Calculated properties

trigonal GeMoCSn in No. 156 / SevenNet-l3i5 (machine-learned potential) / lowest optical phonon at the zone centre (negative if imaginary): 32.90 cm⁻¹
tetragonal Bi2O2Se in No. 139, 1.5 GPa / GGA-PBE / lowest optical phonon at the zone centre (negative if imaginary): 42.04 cm⁻¹
Al4AsSb3 in I-42m, +1.2% biaxial strain in the (001) plane / GGA-PBEsol / lowest optical phonon at the zone centre (negative if imaginary): 67.98 cm⁻¹
alpha-Ta2C in P-3m1, +1.2% biaxial strain in the (0001) plane / DFT-LDA / lowest optical phonon at the zone centre (negative if imaginary): 129.6 cm⁻¹
orthorhombic CdZnSeS in No. 25, -3% biaxial strain in (001), no Poisson relaxation / GGA-PBE / lowest optical phonon at the zone centre (negative if imaginary): 52.33 cm⁻¹
orthorhombic CdZn2S2Se in No. 44, fixed MgZn2S2Se cell / GGA-PBEsol / lowest optical phonon at the zone centre (negative if imaginary): 53.30 cm⁻¹
tetragonal Ru2PtCuAl2 in No. 123 / SevenNet-0 (machine-learned potential) / lowest optical phonon at the zone centre (negative if imaginary): 73.23 cm⁻¹
trigonal GaAlSbBi in No. 156, (0001) biaxial strain, ε = -0.75% / PET-OMat-S (machine-learned potential) / lowest optical phonon at the zone centre (negative if imaginary): 35.13 cm⁻¹